Mo(110)-(2×1) with 0.5 ML of O in threefold hollow sites, surface Mo atom (bonded to 2 O and 10 Mo, and to O of the adsorbate; 1.1 Å below the adsorbate-free surface's top heavy atom; Mo-O 2.03 to 2.09 Å, Mo-Mo 2.67 to 3.15 Å, Mo-adsorbate O 2.27 Å) beside intact adsorbed hexafluoroacetylacetone (enol), adsorbed at an areal density of 0.89/nm² | r2SCAN on r2SCAN+rVV10 geometries (remark: at best metastable, as a reacted form is lower) | Bader charge of Mo (ground state): 0.74 e | Bader charge of Mo (with the core hole, counting its charge): 0.28 e